Calculated properties

## Al6 Co2 Cu3 Ni1 [#6]
LDA results
electronic density of states near the Fermi level (within about 0.4 eV): 0.388 states/eV per atom

## Np1 Sn3 [#123], +1.5% (100) biaxial strain, out-of-plane dimension fixed
HISS results
electronic density of states near the Fermi level (within about 0.4 eV): 0.396 states/eV per atom
largest on-site spin moment: 3.892 μB
experimental value: unstrained Np1 Sn3 (AuCu3 type, Pm-3m): ordered moment 0.3 μB (for Np, Mössbauer resonance)

## Ge1 Mn3 Sn2 [#191], FM ordering
TPSS results
electronic density of states near the Fermi level (within about 0.4 eV): 0.573 states/eV per atom
spin polarization ratio near the Fermi energy: -19.76 %
largest on-site spin moment: 2.351 μB

## La4PdIrSn8 [Cm]
PBEsol results
electronic density of states near the Fermi level (within about 0.4 eV): 0.496 states/eV per atom